Computed values

- SnGeSi6O16 in C2, No. 5, neutral vacancy on the O sublattice (VO) (site 4 of 8), 24-atom cell: r2SCAN meta-GGA largest shift of a host atom 0.492 Å
- ordered In0.2Al0.8 in I4/mmm, No. 139, neutral N interstitial defect (N_i), 25-atom cell: DFT (PBE) largest shift of a host atom 0.204 Å
- ordered Si0.5Ge2.5N4 in Pm, No. 6, neutral Cu interstitial defect (Cu_i), 28-atom cell: r2SCAN meta-GGA largest shift of a host atom 0.399 Å
- bcc tungsten, neutral H interstitial defect (H_i), 32-atom cell: DFT (PBEsol) largest shift of a host atom 0.065 Å
- ordered MoSe1.5Te0.5 in Pmn2_1, No. 31, neutral Se interstitial (Se_i), 24-atom cell: PBE+D3(BJ) (remark: doubtful: the cells may differ in a second way, such as a distortion that only some of them made, so their differences needn't come from the stated change) largest shift of a host atom 1.146 Å
- α-Si3N4 in P31c, neutral N interstitial, 28-atom cell: DFT (PBEsol) largest shift of a host atom 0.986 Å
- InGaN2 in Cm, neutral N interstitial, 36-atom cell: DFT (PBEsol) largest shift of a host atom 0.566 Å
- perovskite barium stannate, neutral O interstitial (O_i), 40-atom cell: DFT (PBE) largest shift of a host atom 0.593 Å
- PdTe2 (palladium ditelluride) in P-3m1, No. 164, neutral Pd interstitial (Pd_i), 27-atom cell: DFT (PBEsol) largest shift of a host atom 0.202 Å
- ordered WS0.5Se1.5 in Pmn2_1, No. 31, neutral S interstitial (S_i), 24-atom cell: PBE+D3(BJ) largest shift of a host atom 1.610 Å
- ScNbO4 (scandium niobate) in Pmc2_1, No. 26, neutral vacancy on the O sublattice (VO) (site 2 of 4), 24-atom cell: DFT (PBE) largest shift of a host atom 0.147 Å
- zinc-blende CdS in F-43m, neutral H interstitial, 32-atom cell: DFT (PBEsol) largest shift of a host atom 0.452 Å
- SnGe3Si2N8 in Imm2, No. 44, neutral Li interstitial defect (Li_i), 28-atom cell: r2SCAN meta-GGA largest shift of a host atom 0.270 Å
- CrB-type tantalum monoboride, neutral B interstitial (B_i), 28-atom cell: DFT (PBEsol) largest shift of a host atom 0.497 Å
- Ga3AsN2 in Cmc2_1, No. 36, neutral F interstitial defect (F_i), 36-atom cell: r2SCAN meta-GGA largest shift of a host atom 0.330 Å
- Ge3STe2 in Cm, No. 8, neutral H interstitial defect (H_i), 24-atom cell: DFT (PBEsol) largest shift of a host atom 1.121 Å